According to HSE06 with spin–orbit coupling, holes in ScKF4 (space group C2/m) (remark: The holes are so heavy that they may hop rather than move in bands, which the calculation assumes) has an absolute Seebeck coefficient S(T = 900 K) at doping level N = 1e+18 cm⁻³ of 889 μV K⁻¹, an absolute Seebeck coefficient S(T = 900 K) at doping level N = 1e+19 cm⁻³ of 690 μV K⁻¹, an absolute Seebeck coefficient S(T = 900 K) at doping level N = 1e+20 cm⁻³ of 492 μV K⁻¹ and an absolute Seebeck coefficient S(T = 900 K) at doping level N = 1e+21 cm⁻³ of 293 μV K⁻¹.
At the r2SCAN with spin–orbit coupling level, SnAg2BaSeS3 (space group P1) (remark: The undoped crystal's own electrons and holes change the coefficient by 10 μV/K or more up to 10¹⁸ per cm³ at 900 K, and the second set's often at heavier doping and lower temperature too. Those values hang on the gap, and on giving electrons and holes the same relaxation time. r2SCAN usually makes a gap too narrow. HSE06 gives these bands a gap of 1.21 eV) shows a Seebeck coefficient S of the undoped material at 600 K of -108 μV K⁻¹ and a Seebeck coefficient S of the undoped material at 900 K of -52 μV K⁻¹.